Within DFT-HSE06, pyrochlore bismuth pyrostannate (Fd-3m) is found to have a net magnetic moment μ of 0.00 μB per atom.
Within DFT-r2SCAN, MgSiSbP (I212121) is found to have a theoretical density of 3.41 g/cm³, an energy relative to competing phases of 123 meV/atom and an E_coh of 3.34 eV atom⁻¹.
T′-La2PdO4(101) surface was studied in DFT-r2SCAN, where its surface energy σ equals 1.00 J m⁻².
TmRh4Ge2 (Pnma) was studied in DFT-r2SCAN (remark: 4f moments left out), where its net magnetic moment μ equals 0.00 μB per atom.